First-principles data

We ran DFT-LDA on a Pb-for-Ta substitution in L12 Co3Ta (Pm-3m) (sublattice concentration 1/8) and found that its density of states within about 0.4 eV of the Fermi energy is 1.257 states/eV per atom.

We ran HSE06 hybrid DFT on a Ni-for-Mo substitution in rhombohedral MoB2 (sublattice concentration 1/8) and found that its density of states within about 0.4 eV of the Fermi energy is 0.259 states/eV per atom.